formula, symmetry, system, method, result
tetragonal Fe2Co, "I4/mmm, #139", at 4 gigapascals, r2SCAN+rVV10, density of states N(E) averaged over approximately EF ± 0.2 eV 0.363 states/eV per atom; average Fermi velocity 5.878 10⁵ m/s; spin polarisation near the Fermi level -23.35 %; largest local spin magnetic moment μ_spin 2.904 μ_B
hexagonal ZrOsSi, "P-62m, #189", cell parameters taken from ZrOsGe, r2SCAN+SOC, density of states N(E) averaged over approximately EF ± 0.2 eV 0.459 states/eV per atom
tetragonal WCu6Sn, "P4/mmm, #123", cell parameters taken from WRh6Sn, HSE, density of states N(E) averaged over approximately EF ± 0.2 eV 0.345 states/eV per atom
cubic Y2Ir6B, "Fm-3m, #225", -, r²SCAN, density of states N(E) averaged over approximately EF ± 0.2 eV 0.427 states/eV per atom
tetragonal Zr2MoIn, "P4/mmm, #123", -, HSE, density of states N(E) averaged over approximately EF ± 0.2 eV 0.435 states/eV per atom; average Fermi velocity 4.651 10⁵ m/s; isotropic shear modulus μ (Hill approximation) 45.45 GPa; Young's modulus (Voigt–Reuss–Hill average) 121.6 GPa; second-order elastic constant C11 217.5 GPa; second-order elastic constant C12 90.22 GPa
rhombohedral ordered Sn0.9Si0.1, "R3m, #160", (0001)-plane biaxial strain: +2%, r²SCAN, density of states N(E) averaged over approximately EF ± 0.2 eV 0.053 states/eV per atom; elastic strain energy 8.223 meV per atom; mean in-plane stress σ∥ (positive = tensile) 1.888 GPa
cubic La2RuPd, "Fm-3m, #225", -, vdW-DF, density of states N(E) averaged over approximately EF ± 0.2 eV 0.614 states/eV per atom; average Fermi velocity 3.524 10⁵ m/s
tetragonal Zr2Ti2SnSb, "I4mm, #107", cell parameters taken from Zr2Ti2BiSb, WC, density of states N(E) averaged over approximately EF ± 0.2 eV 0.887 states/eV per atom
orthorhombic Al5N2As3, "Imm2, #44", cell parameters taken from Ga5N2As3, rev-vdW-DF2, density of states N(E) averaged over approximately EF ± 0.2 eV 0.051 states/eV per atom
tetragonal WAu3, "P4/nmm, #129", -, HSE, density of states N(E) averaged over approximately EF ± 0.2 eV 0.424 states/eV per atom
TaV2N3, P4/mmm, -, MS1, density of states N(E) averaged over approximately EF ± 0.2 eV 0.706 states/eV per atom
tetragonal MgGa4, "I4/m, #87", -, BLYP, density of states N(E) averaged over approximately EF ± 0.2 eV 0.436 states/eV per atom